Computed values

BaNi4In6 (space group I-42m) by DFT-r2SCAN => dNN(Ni–Ni) 2.55 Å, NN Ni–In separation 2.60 Å, NN Ba–In separation 3.35 Å
Cu2Mg3(AsO4)3 (space group C2/c) by r2SCAN shifted to the HSE06 gap => zero-frequency electronic refractive index 1.75, high-frequency dielectric constant 3.06, real part of the complex refractive index at 589 nm 1.78, birefringence Δn at long wavelengths 0.060, birefringence at 589 nm 0.070, E_onset (direct absorption, α = 1/μm) 3.06 eV
Y6Mg3Zn (space group P2_1/m) by DFT-r2SCAN => average net Bader charge per Y atom 0.77 e, average net Bader charge per Mg atom -0.82 e, average net Bader charge per Zn atom -2.16 e
LiBiP2Se6 (space group R-3) by r2SCAN+rVV10 => principal EFG component Vzz at the Li site -0.015 ×10²¹ V/m², EFG asymmetry parameter η at the Li site 0.00, Li quadrupolar coupling constant CQ (absolute value) 0.014 MHz, Li NQR frequency ν_NQR (highest line) 0.007 MHz, principal EFG component Vzz at the Bi site 2.58 ×10²¹ V/m², EFG asymmetry parameter η at the Bi site 0.00
NiPdZnAl (space group P4mm) by DFT-r2SCAN => spectral width of the hyperbolic regime 0.00 eV, mean ε2 over 800–2500 nm (interband only, no Drude term) 18
Ba3CrHf2O9 (space group C2/m) by r2SCAN+U => principal EFG component Vzz at the Cr site -7.94 ×10²¹ V/m², EFG asymmetry parameter η at the Cr site 0.05, Cr quadrupolar coupling constant CQ (absolute value) 28.8 MHz, Cr NQR frequency ν_NQR (highest line) 14.4 MHz, principal EFG component Vzz at the Hf site -4.76 ×10²¹ V/m², EFG asymmetry parameter η at the Hf site 0.29
Ba3CrN3 (space group Cmcm) by DFT-HSE06 => calculated minimum vertical gap between the valence and conduction bands 0.21 eV
ScCoRuAl (space group F-43m) by DFT-r2SCAN => total magnetic moment per atom 0.0 μB/atom
LiCuPtO4 (space group Imma) by r2SCAN+U => Cu 3d projected DOS at the Fermi level (states/eV per Cu atom) 0.28, Pt 5d projected DOS at the Fermi level (states/eV per Pt atom) 0.66, O 2p projected DOS at the Fermi level (states/eV per O atom) 0.41
Au8ZnGa2 (space group P-1) by DFT-r2SCAN => Fermi-level DOS including spin-orbit effects 0.22 per eV per atom
C13H15NO4Zn (space group P-1) by r2SCAN+rVV10 => number of 2p electrons per nitrogen atom in filled states 3.7, centre of gravity of the occupied N 2p states with respect to the top of the valence band -5.19 eV, number of 1s electrons per hydrogen atom in filled states 0.6, centre of gravity of the occupied H 1s states with respect to the top of the valence band -5.89 eV, number of 3d electrons per zinc atom in filled states 10, centre of gravity of the occupied Zn 3d states with respect to the top of the valence band -5.14 eV
Sr(OH)2 (space group Pnma) by r2SCAN shifted to the HSE06 gap => E_onset (direct absorption, α = 1/μm) 6.10 eV, calculated energy difference ΔE (absorption onset minus band gap) 0.18 eV, E_onset (direct absorption, α = 10/μm) 6.89 eV, α_direct at λ = 589 nm 0.00 per μm, photovoltaic efficiency limit of a 0.5 μm film from direct optical transitions 0.0 %